{"formula": "rhombohedral NaOCN (sodium cyanate)", "sg": "R3m, no. 160", "xc": "hybrid DFT (HSE06)", "calculated minimum vertical gap between the valence and conduction bands [eV]": 6.17}
{"formula": "cubic CoMg2H7", "sg": "Fm-3m, no. 225", "xc": "DFT (PBE)", "cell volume per atom [Å³/atom]": 6.7}
{"formula": "cubic Li2CsSb", "sg": "Fm-3m, no. 225", "xc": "DFT (r2SCAN)", "theoretical density [g/cm^3]": 3.92, "cohesion energy [eV atom⁻¹]": 2.04}
{"formula": "tetragonal EuFe2As2 (europium iron arsenide)", "sg": "I4/mmm, no. 139", "xc": "DFT (PBE)", "theoretical density [g/cm^3]": 8.07, "ΔE vs. competing phases [meV per atom]": -29, "cohesion energy [eV atom⁻¹]": 4.13, "total DOS at the Fermi energy [per eV per atom]": 0.74}